CNTi2 [P-3m1] / LAK / density of states N(E) averaged over approximately EF ± 0.4 eV 0.273 states/eV per atom